Calculated properties

When adsorbed W(C2H5) on W(110) is calculated with rev-vdW-DF2, the shortest bond from adsorbate W to surface W is 2.46 Å, the shortest bond from adsorbate C to surface W is 2.43 Å, the shortest bond from adsorbate H to surface W is 2.11 Å, the longest W-C bond length within the adsorbate is 2.66 Å, the longest C-H bond length within the adsorbate is 1.15 Å and the C-C bond length within the adsorbate is 1.52 Å. We ran rev-vdW-DF2 on WO2Cl2/t-WSi2(112) (Si-terminated) and found that its shortest bond from adsorbate W to surface W is 2.54 Å, its shortest bond from adsorbate W to surface Si is 2.71 Å, its shortest bond from adsorbate O to surface Si is 1.67 Å, its longest W-Cl bond length within the adsorbate is 2.35 Å and its longest W-O bond length within the adsorbate is 1.96 Å.